First-principles data

Si(100)-(2×1), with one OH and one H on each dimer, and every OH on the same side of the row, reaction O-H* + AlMe3 → O-AlMe2* + CH4 (first ligand exchange), 1.18 nm² cell by HSE06-D3(BJ)//r2SCAN+rVV10 with a CCSD(T) cluster correction (remark: not checked against measurements) -> adsorption energy E_ads of the reactant (negative = exothermic) -1.33 eV, energy of the separated products relative to the separated reactants -2.51 eV, energy of the adsorbed products relative to the separated reactants, prior to desorption -2.67 eV, desorption energy of the gas-phase product 0.17 eV
F-covered α-cristobalite SiO2(101), 4.9 F per nm², etch step (*O)SiF3 + H(g) → *O• + SiHF3(g) (H• breaking the last Si-O back bond, from the Si side; once the site has reacted with 2 HF), surface unit cell of 1.63 nm² by HSE06-D3(BJ)//r2SCAN+rVV10 (remark: not checked against measurements) -> E_ads before reaction (negative = bound) -0.01 eV, net reaction energy including product desorption, relative to the separated reactants 2.08 eV, ΔE_rxn (separated reactants → adsorbed products, before desorption) 1.70 eV, product desorption energy 0.37 eV
otherwise hydrogen-covered germanium (110) surface, reaction NH3(g) → NH2* + H* (dissociative adsorption) at two bonded surface atoms (bare Ge and bare Ge), surface cell area 1.36 nm² by HSE06-D3(BJ)//r2SCAN+rVV10 with a CCSD(T) cluster correction (remark: not checked against measurements) -> E_ads before reaction (negative = bound) -1.20 eV, energy change on going from the separated reactants to the product -1.24 eV
(100) surface of Si0.5Ge0.5 in the 2×1 reconstruction with one Cl at each end of every dimer, etch step (*Ge)(*Si)GeCl2 + HCl(g) → (*Si)GeCl3 + *GeH (HCl breaking the Ge-Ge back bond; once the site has reacted with 1 HCl), at the Ge that starts bonded to Cl at 2.17, Cl at 2.18, Si at 2.41 and Ge at 2.45 Å, whose 2.45 Å bond breaks, 1.22 nm² cell by r2SCAN+rVV10 (remark: not checked against measurements; includes the strain of a crowded layer; one random arrangement of the alloy) -> adsorption energy E_ads before reaction (negative = exothermic) -0.18 eV, E_rxn (product minus isolated reactants) -0.02 eV
β-Si3N4(0001) with 6.0 NH2 and 6.0 NH per nm², reaction N-GaEt2* + NH3 → N-GaEt(NH2)* + C2H6 (co-reactant's ligand exchange; following N-H* + GaEt3 → N-GaEt2* + C2H6; the grafted Ga is bonded to one N and one NH2 of the surface), 1.50 nm² cell by ωB97M-V//r2SCAN+rVV10 (remark: not checked against measurements) -> E_ads before reaction (negative = bound) -0.42 eV, overall reaction energy, from separated reactants to separated products -0.63 eV, E(separated products, best site found) − E(separated reactants) -0.72 eV, ΔE_rxn from the separated reactants to the adsorbed products, prior to desorption -0.87 eV, desorption energy of the gaseous product 0.24 eV